{"formula": "amorphous SiO2 with a methylated surface, used as a model of SiOCH, having 2.8 Si-CH3 and 1.4 OH per square nanometer", "case": "isopropoxodimethylaluminium adsorbed, cell footprint 1.45 nm²", "xc": "r²SCAN+rVV10", "remark": "one patch of a glass that a learned potential made; the slab may have a lower form", "shortest distance from the molecule's Al to the surface's O [Å]": 1.84, "shortest distance from the molecule's O to the surface's Si [Å]": 1.77, "elongation of the molecule's most stretched Al-O bond on adsorption [%]": 9, "net Bader charge of the adsorbed molecule [e]": 0.07}